At the r2SCAN meta-GGA level, a Zn atom (bonded to 4 O; 2.13 Å from the defect) at an O vacancy holding one H (charge -1; as H on metal; the missing O was bonded to 1 Ga and 3 Zn; nearest metals Ga at 1.7 Å, Zn at 1.8 Å, Zn at 2.1 Å, Ga at 3.7 Å and In at 3.7 Å) in a-InGaZnO<sub>4</sub> at a low density of 4.75 g/cm³ (remark: such values missed their lab check; a learned potential made the glass; it may ionize in a larger cell; metals trap two of the electrons, and in HSE06 such forms are almost never as stable as charge +1) shows a quadrupole coupling C_Q of ⁶⁷Zn of 23.1 MHz and a field-gradient asymmetry η of 0.42.